Calculated properties

Calculations on ordered Cd0.5Zn0.5Se (P3m1) with PET-MAD-S 1.6 (machine-learned potential) yield a V/N of 25.7 Å³ per atom. With r2SCAN, we obtain for the (110) surface of CaClPSr (P4/mmm) (15.2 Å film) a mean distance to the closest neighbouring atom of 2.879 Å, a distance between the top and bottom atomic planes of the slab of 12.49 Å and a minimum interatomic distance of 2.877 Å. With r2SCAN, we obtain for S substituting for Cl in a sheet of V2Cl3Br3 (8.33% S) (remark: doubtful: the cells may differ in a second way, such as a distortion that only some of them made, so their differences needn't come from the stated change) an ionization energy of 6.51 eV. Calculations on the neutral lithium interstitial (Li_i) in GeSi2 (Cm) (36-atom cell, Ge-rich) with PBEsol (remark: doubtful) yield an energy of formation of 0.04 eV. Calculations on the (11-20) surface of PbSb2Sn (R3m) (6.2 Å film) with PET-MAD-S 1.6 (machine-learned potential) yield a γ_surf of 0.27 J m⁻². With r2SCAN, we obtain for CsCl-type OsZr a mean density of states in a window of roughly ±0.4 eV centred on E_F of 0.190 states/eV per atom. Calculations on As3B5GaP3 (P3m1) with PBEsol yield a mean density of states in a window of roughly ±0.4 eV centred on E_F of 0.163 states/eV per atom. With PBEsol, we obtain for ordered MgTe0.5Se0.5 (P-4m2) an average high-frequency dielectric constant of 5.239 and a polarization-averaged long-wavelength refractive index of 2.289. With PBEsol, we obtain for the (100) surface of Al2NbRu (I-4m2) (5.9 Å film) a WF of 4.50 eV. With PBEsol, we obtain for a bismuth atom occupying a molybdenum lattice site (Bi_Mo) in MoNTi (I41md) (25% Bi) a length of lattice vector c of 8.531 Å, a doped-site bond distance d_avg, averaged over the 3 nearest neighbours of 2.613 Å and a relative change in mean atomic volume of 11.93 %. With rev-vdW-DF2, we obtain for the neutral hydrogen interstitial (H_i) in AlNi (R-3m) (under +1.6% of biaxial strain in the (0001) plane ({111} on the underlying cubic axes), 32-atom cell, Al-rich) (remark: doubtful: it includes the strain energy of another functional's geometry) an energy of formation of 0.22 eV. With r2SCAN, we obtain for the (100) surface of CaC2-type C2Lu (7.0 Å film) a WF of 3.38 eV.